Calculated properties

With GGA-PBEsol, we obtain for TaNbC$_{2}$ (P$\bar{6}$m2) a formation energy of -0.45 eV atom⁻¹.